* cubic Y2O3 (Ia-3), Ca on Y's site, charge 0, spin 1/2, on the Y site with 6 O at a mean 2.28 Å, about C1 symmetry, nucleus: Y with 6 O at 2.22 to 2.31 Å, 2.3 Å from the atom with the most spin: PBEsol on HSE06 geometries (remark: a lower, rearranged state exists; the isotropic part lacks core polarization) isotropic ⁸⁹Y hyperfine coupling a 5.58 MHz, axial ⁸⁹Y hyperfine coupling b (A∥ = a + 2b) -0.42 MHz
* monoclinic HfO2 (P21/c), W on Hf's site next to Y on Hf's site, charge -1, spin 1, about C1 symmetry, nucleus: Y with 7 O at 2.17 to 2.36 Å, part of the defect, 3.31 Å from the atom with the most spin: DD-PBE0 on HSE06 geometries (remark: hardly checked against measurements for such a metal; the isotropic part lacks core polarization) isotropic ⁸⁹Y hyperfine coupling a -1.39 MHz, axial ⁸⁹Y hyperfine coupling b (A∥ = a + 2b) -0.15 MHz